{"compound": "Sb substituting for Si at the Σ5 (310)[001] symmetric tilt grain boundary in fluorite CoSi2", "system": "one solute atom per 0.89 nm²", "method": "DFT-PBEsol", "remark": "not checked against measurements", "min E_seg vs. substitutional solute in bulk CoSi2 (E_seg < 0: segregation favored) [eV]": -0.72}
{"compound": "substitution of Si by P at the coincidence interface formed by the Si-terminated (111) surface of CoSi2 and the N-terminated (0001) surface of WC-type TaN", "system": "substituting on the most compressed Si site, one solute atom per 0.86 nm², matched at 7:12 surface cells, rotated by 10.9°, TaN strained by -2.2% and -2.2%", "method": "DFT-r2SCAN", "remark": "not checked against measurements; an idealized interface, with no sites tried inside the TaN; a lower structure may exist; the clean interface may be only metastable; the solute relaxes over 1 Å off that site", "energy change on moving the solute from a substitutional site in bulk CoSi2 to the segregation site [eV]": 0.19}
{"compound": "Mn substituting for Co at the coincidence interface of Si-terminated CoSi2(111) with β-Si3N4(0001)", "system": "one solute atom per 0.49 nm², matched at 4:1 surface cells, rotated by 0°, Si3N4 strained by -1.2% and -1.2%", "method": "RPBE", "remark": "not checked against measurements; an idealized interface, with no sites tried inside the Si3N4", "min E_seg vs. substitutional solute in bulk CoSi2 (E_seg < 0: segregation favored) [eV]": -0.46}